ordered Zn$_{0.5}$Cd$_{0.5}$GePAs in C2, strained +4.5% in shear between [010] and [100]
functional: SCAN+rVV10
computed band gap: 0.51 eV